First-principles data

At the B2GP-PLYP-D3(BJ)//ωB97X-D3(BJ) level, the dissociative attachment process e + Ru(O)H → H + RuO⁻ in the gas phase (remark: not checked against measurements; spin-contaminated) shows a thermochemical threshold at 0 K of 1.51 eV.

According to B2GP-PLYP-D3(BJ)//ωB97X-D3(BJ), the process TaCl4(OSiH3)(g) + e⁻ → TaCl3(OSiH3)(g) + Cl⁺(g) + 2e⁻ (remark: not checked against measurements) has a thermochemical threshold at 0 K of 16.85 eV.

At the PBE0-D3(BJ)//ωB97X-D3(BJ) level, the gas-phase dissociative electron attachment e⁻ + HfCl3(NHMe) → HfCl2(NHMe)⁻ + Cl (remark: not checked against measurements) shows a thermochemical threshold at 0 K of 4.48 eV.

According to r²SCAN-D4//ωB97X-D3(BJ), the formation of the AlCl2⁺/SiCl3⁻ ion pair in electron collisions with free Al(SiCl3)Cl2 molecules (remark: not checked against measurements) has a thermochemical threshold at 0 K of 8.00 eV.

According to B2GP-PLYP-D3(BJ)//ωB97X-D3(BJ), the gas-phase dissociative ionization e⁻ + TaF5(C2H4) → TaF4(C2H4) + F⁺ + 2 e⁻ (remark: not checked against measurements) has a thermochemical threshold at 0 K of 23.09 eV.

According to PBE0-D3(BJ)//ωB97X-D3(BJ), the gas-phase ion-pair formation e⁻ + BMe(OtBu) → B(OtBu)⁺ (as loosely held pieces) + CH3⁻ + e⁻ (remark: not checked against measurements) has a thermochemical threshold at 0 K of 10.67 eV.

According to CCSD(T)//ωB97X-D3(BJ), the gas-phase ion-pair formation e⁻ + OsCp → Os⁺ + Cp⁻ + e⁻ (remark: not checked against measurements; some of this molecule's thresholds have a large triples correction; a structure keeps a stray imaginary mode) has a thermochemical threshold at 0 K of 9.93 eV.

According to ωB97M-V//ωB97X-D3(BJ), the gas-phase dissociative ionization e⁻ + Zr(OtBu) → Zr + OtBu⁺ (rearranged) + 2 e⁻ (remark: not checked against measurements; an atom's spin-orbit lowering may be too small) has a thermochemical threshold at 0 K of 10.71 eV.

At the ωB97M-V//ωB97X-D3(BJ) level, the gas-phase dissociative ionization e⁻ + ZrFCl3 → ZrFCl2⁺ + Cl + 2 e⁻ (remark: not checked against measurements) shows a thermochemical threshold at 0 K of 12.83 eV.

At the ωB97M-V//ωB97X-D3(BJ) level, the gas-phase dissociative electron attachment e⁻ + BH3(OMe2) → BH2(OMe2) + H⁻ (remark: not checked against measurements) shows a thermochemical threshold at 0 K of 3.64 eV.

At the r²SCAN-D4//ωB97X-D3(BJ) level, the gas-phase electron-impact dissociative ionization e + MnH(CO)2 → Mn(CO)2⁺ + H + 2e (remark: not checked against measurements; a ground state's spin is unsure) shows a thermochemical threshold at 0 K of 9.16 eV.

According to PBE0-D3(BJ)//ωB97X-D3(BJ), the gas-phase dissociative ionization e⁻ + FeH(CO)2 → FeH(CO)⁺ + CO + 2 e⁻ (remark: not checked against measurements; a ground state's spin is unsure) has a thermochemical threshold at 0 K of 8.66 eV.

According to ωB97M-V//ωB97X-D3(BJ), the gas-phase DEA channel Lu(OH)2 + e⁻ → Lu(OH) + OH⁻ (remark: not checked against measurements) has a thermochemical threshold at 0 K of 2.66 eV.

According to B2GP-PLYP-D3(BJ)//ωB97X-D3(BJ), the process CrI3(g) + e⁻ → CrI2(g) + I⁺(g) + 2e⁻ (remark: not checked against measurements; includes a large, rough spin-orbit shift; spin-contaminated) has a thermochemical threshold at 0 K of 12.05 eV.

At the B2GP-PLYP-D3(BJ)//ωB97X-D3(BJ) level, the gas-phase dissociative ionization e⁻ + MoO(acac) → MoO⁺ + acac + 2 e⁻ (acac: acetylacetonato) (remark: not checked against measurements; a ground state's spin is unsure) shows a thermochemical threshold at 0 K of 12.73 eV.

According to PBE0-D3(BJ)//ωB97X-D3(BJ), ion-pair production in the gas phase (e + SiH2BrI → SiH2Br⁺ + I⁻ + e) (remark: not checked against measurements) has a thermochemical threshold at 0 K of 8.01 eV.